Calculated properties

intermetallic Hg2InBi5 (space group Cm), (001) face by r2SCAN+rVV10 -> surface energy γ 0.4 J m⁻²